## Pt6Ni5Si (Cmmm)
HSE06 results
magnetic moment: 0.6 μB per atom

## Ti2Nb6C4AsP3 (Cm)
r2SCAN+rVV10 results
remark: doubtful: it includes the strain energy of another functional's geometry
formation energy: -1.0 eV per atom